* Mg₂AlC (space group R-3m): r2SCAN net transport spin polarization along the majority-spin direction 0.00 %, smallest unscreened plasma frequency for any polarisation direction 3.12 eV, highest Drude plasma frequency along any direction 5.05 eV, ρ_0λ 21.7 10⁻¹⁶ Ω m², product of bulk resistivity and mean free path along the most favourable axis 18.0 10⁻¹⁶ Ω m², ρλ figure of merit along the least favorable axis 37.0 10⁻¹⁶ Ω m²
* HfBeSi (space group P6₃/mmc): r²SCAN+rVV10 net transport spin polarization along the majority-spin direction 0.00 %, rms Fermi velocity 6.14 10⁵ m/s, smallest unscreened plasma frequency for any polarisation direction 2.81 eV, ρ_0λ 40.5 10⁻¹⁶ Ω m², product of bulk resistivity and mean free path along the most favourable axis 39.5 10⁻¹⁶ Ω m², ρλ figure of merit along the least favorable axis 41.0 10⁻¹⁶ Ω m²
* HfBeGe (space group P6₃/mmc): r²SCAN+rVV10 net transport spin polarization along the majority-spin direction 0.00 %, rms Fermi velocity 6.23 10⁵ m/s, smallest unscreened plasma frequency for any polarisation direction 2.64 eV, ρ_0λ 45.5 10⁻¹⁶ Ω m², product of bulk resistivity and mean free path along the most favourable axis 45.1 10⁻¹⁶ Ω m², ρλ figure of merit along the least favorable axis 45.7 10⁻¹⁶ Ω m²
* HfBi (space group P4/nmm): r²SCAN+D4 net transport spin polarization along the majority-spin direction 0.00 %, rms Fermi velocity 6.04 10⁵ m/s, ω_p,a 4.87 eV, plasma frequency along the b axis 4.87 eV, c-axis plasma energy ħω_p 3.31 eV, smallest unscreened plasma frequency for any polarisation direction 3.31 eV
* AuZn₂ (space group P-62m): r2SCAN net transport spin polarization along the majority-spin direction 0.00 %, smallest unscreened plasma frequency for any polarisation direction 6.04 eV, highest Drude plasma frequency along any direction 7.36 eV, ρ_0λ 12.5 10⁻¹⁶ Ω m², product of bulk resistivity and mean free path along the most favourable axis 11.9 10⁻¹⁶ Ω m², ρλ figure of merit along the least favorable axis 13.8 10⁻¹⁶ Ω m²
* In₅F₁₂ (space group Im-3): r²SCAN+rVV10 net transport spin polarization along the majority-spin direction 0.00 %, rms Fermi velocity 5.08 10⁵ m/s, smallest unscreened plasma frequency for any polarisation direction 2.11 eV, ρ_0λ 56.3 10⁻¹⁶ Ω m², product of bulk resistivity and mean free path along the most favourable axis 56.3 10⁻¹⁶ Ω m², ρλ figure of merit along the least favorable axis 56.3 10⁻¹⁶ Ω m²
* Cu₂In₃Sn (space group R3m): r2SCAN net transport spin polarization along the majority-spin direction 0.00 %, smallest unscreened plasma frequency for any polarisation direction 7.56 eV, highest Drude plasma frequency along any direction 7.60 eV, ρ_0λ 10.4 10⁻¹⁶ Ω m², product of bulk resistivity and mean free path along the most favourable axis 10.3 10⁻¹⁶ Ω m², ρλ figure of merit along the least favorable axis 10.6 10⁻¹⁶ Ω m²
* 1T-platinum ditelluride: r²SCAN+D4 net transport spin polarization along the majority-spin direction 0.00 %, rms Fermi velocity 6.16 10⁵ m/s, ω_p,a 4.03 eV, plasma frequency along the b axis 4.03 eV, c-axis plasma energy ħω_p 3.90 eV, smallest unscreened plasma frequency for any polarisation direction 3.90 eV
* NbW₃ (space group Fm-3m): r2SCAN net transport spin polarization along the majority-spin direction 0.00 %, smallest unscreened plasma frequency for any polarisation direction 7.03 eV, highest Drude plasma frequency along any direction 7.03 eV, ρ_0λ 9.3 10⁻¹⁶ Ω m², product of bulk resistivity and mean free path along the most favourable axis 9.3 10⁻¹⁶ Ω m², ρλ figure of merit along the least favorable axis 9.3 10⁻¹⁶ Ω m²
* YCuSi2 (space group Cmcm): r²SCAN+rVV10 net transport spin polarization along the majority-spin direction 0.00 %, rms Fermi velocity 6.58 10⁵ m/s, smallest unscreened plasma frequency for any polarisation direction 3.46 eV, ρ_0λ 24.7 10⁻¹⁶ Ω m², product of bulk resistivity and mean free path along the most favourable axis 22.6 10⁻¹⁶ Ω m², ρλ figure of merit along the least favorable axis 27.1 10⁻¹⁶ Ω m²
* Nb₄NiP (space group P4/mcc): r²SCAN+rVV10 net transport spin polarization along the majority-spin direction 0.00 %, rms Fermi velocity 2.64 10⁵ m/s, smallest unscreened plasma frequency for any polarisation direction 2.65 eV, ρ_0λ 16.1 10⁻¹⁶ Ω m², product of bulk resistivity and mean free path along the most favourable axis 12.0 10⁻¹⁶ Ω m², ρλ figure of merit along the least favorable axis 19.5 10⁻¹⁶ Ω m²
* CaB₃C (space group P4/mbm): r2SCAN net transport spin polarization along the majority-spin direction 0.00 %, smallest unscreened plasma frequency for any polarisation direction 3.65 eV, highest Drude plasma frequency along any direction 4.54 eV, ρ_0λ 23.3 10⁻¹⁶ Ω m², product of bulk resistivity and mean free path along the most favourable axis 18.1 10⁻¹⁶ Ω m², ρλ figure of merit along the least favorable axis 27.2 10⁻¹⁶ Ω m²
* Ta₄WRu (space group Cmmm): r2SCAN net transport spin polarization along the majority-spin direction 0.00 %, smallest unscreened plasma frequency for any polarisation direction 4.31 eV, highest Drude plasma frequency along any direction 5.89 eV, ρ_0λ 13.0 10⁻¹⁶ Ω m², product of bulk resistivity and mean free path along the most favourable axis 10.8 10⁻¹⁶ Ω m², ρλ figure of merit along the least favorable axis 19.3 10⁻¹⁶ Ω m²
* MgAlB₄ (space group Immm): r2SCAN net transport spin polarization along the majority-spin direction 0.00 %, smallest unscreened plasma frequency for any polarisation direction 6.69 eV, highest Drude plasma frequency along any direction 7.35 eV, ρ_0λ 12.9 10⁻¹⁶ Ω m², product of bulk resistivity and mean free path along the most favourable axis 11.9 10⁻¹⁶ Ω m², ρλ figure of merit along the least favorable axis 13.5 10⁻¹⁶ Ω m²
* Au4Be2Bi (space group Cmcm): r2SCAN net transport spin polarization along the majority-spin direction 0.00 %, smallest unscreened plasma frequency for any polarisation direction 4.79 eV, highest Drude plasma frequency along any direction 6.49 eV, ρ_0λ 13.2 10⁻¹⁶ Ω m², product of bulk resistivity and mean free path along the most favourable axis 11.3 10⁻¹⁶ Ω m², ρλ figure of merit along the least favorable axis 19.6 10⁻¹⁶ Ω m²
* Sn2Sb (space group I41/amd): r²SCAN+rVV10 net transport spin polarization along the majority-spin direction 0.00 %, rms Fermi velocity 11.52 10⁵ m/s, smallest unscreened plasma frequency for any polarisation direction 7.14 eV, ρ_0λ 11.0 10⁻¹⁶ Ω m², product of bulk resistivity and mean free path along the most favourable axis 10.8 10⁻¹⁶ Ω m², ρλ figure of merit along the least favorable axis 11.2 10⁻¹⁶ Ω m²